First-principles data

gaseous NiMe2, name: dimethylnickel / ωB97M-V//ωB97X-D3(BJ) (remark: a ground state's spin is unsure; spin-contaminated) / E(cation, optimized) − E(cation, neutral geometry) -1.14 eV
intermediate IM2 in the attack of HF on GeH2(OH)-SnH3 (a molecular model of GeSn) leading to Ge–Sn cleavage in water, 3 further explicit waters, etchant at 1 mol/L, associative path; at this point: with the bond broken and a new group on the center / B3LYP-D4/C-PCM / length of the Ge–Sn bond to the leaving group 5.121 Å / length of the new Ge-F bond 1.811 Å / entering group–reaction centre–leaving group bond angle 87 °
transition state of the gas-phase silylation Ru(C2H5)Cp(CO)2 + SiH4 → Ru(C2H5)(SiH3)(CO)2 + CpH, singlet reaction channel / ωB97X-D3(BJ) / interatomic distance R(H-C) of the incipient bond 1.56 Å / Mayer bond order (MBO) of the H–C bond being formed 0.34
gaseous SiI⁻, triplet, anion of: iodosilylidyne radical / ωB97M-V//ωB97X-D3(BJ) (remark: the singlet is spin-contaminated, so the true gap is probably about twice this) / relative electronic energy of the singlet (triplet = 0) 0.29 eV
gas-phase dissociation AlMe2(SH)⁺ → AlMe(SH)⁺ + CH3 / ωB97M-V//ωB97X-D3(BJ) (remark: not checked against measurements) / dissociation energy (T = 0 K) 0.95 eV
the transition state of the gas-phase ligand exchange Rh(acac)(cod) + Zn(C2H5)2 → Rh(C2H5)(cod) + Zn(C2H5)(acac), singlet path; acac: acetylacetonate, cod: 1,5-cyclooctadiene / ωB97X-D3(BJ) / imaginary frequency magnitude 53 cm⁻¹ / sum of Hirshfeld charges on the atoms of the first reactant 0.05 e
the gas-phase reaction cyclo[C(CH3)(SiCl3)CHCHCHCH] → cyclo[C(CH2)CHCHCHCH] + SiHCl3 / CCSD(T)//PBE0-D3(BJ) (remark: not checked against measurements) / enthalpy of reaction at 298 K 129.6 kJ/mol
an O vacancy in amorphous In-Ga-Zn oxide (In:Ga:Zn = 1:4:1), 174-atom sample no. 7 / HISS + transition-state theory with r2SCAN prefactors (remark: a learned potential made the glass; not checked against measurements) / log10 D (cm²/s) at 100 °C, EF at the CBM, with trapping in charge state 0 -35.7 / log10 D (cm²/s) at 200 °C, EF at the CBM, with trapping in charge state 0 -28.7 / log10 D (cm²/s) at 300 °C, EF at the CBM, with trapping in charge state 0 -24.0 / log10 D (cm²/s) at 400 °C, EF at the CBM, with trapping in charge state 0 -20.8